Computed values

1. MoRh$_2$Zn (space group P4/mmm, tetragonal): GGA-PBEsol Debye characteristic temperature from elastic data 450.5 K
2. Ru$_4$Al$_3$Ge (space group Pmmm, orthorhombic): HSE Debye characteristic temperature from elastic data 531.4 K
3. YO$_2$ (space group C2/m, monoclinic): r²SCAN Debye characteristic temperature from elastic data 448.1 K
4. BaSrAg4 (space group Immm): GGA-PBEsol Debye characteristic temperature from elastic data 180.1 K
5. MgYZn4 (space group Immm): GGA-PBEsol Debye characteristic temperature from elastic data 318.0 K
6. TlInRuH$_6$ (space group P312, trigonal): GGA-PBEsol Debye characteristic temperature from elastic data 248.9 K
7. Hf$_2$AlC (space group R-3m, rhombohedral): HSE Debye characteristic temperature from elastic data 414.5 K
8. HgHfF$_6$ (space group R-3, rhombohedral): r²SCAN (remark: doubtful: it relaxed to a cell whose proportions differ from the given one's by over 8%) Debye characteristic temperature from elastic data 164.0 K
9. CsNaHgTe$_2$ (space group I-4m2, tetragonal): WC Debye characteristic temperature from elastic data 135.2 K
10. InGa$_4$PSb$_4$ (space group I-4, tetragonal): GGA-PBEsol Debye characteristic temperature from elastic data 262.2 K
11. AgMgAsS$_4$ (space group I-4, tetragonal): GGA-PBEsol Debye characteristic temperature from elastic data 261.4 K
12. In2GaAsP2 (space group Cm): GGA-PBEsol Debye characteristic temperature from elastic data 240.5 K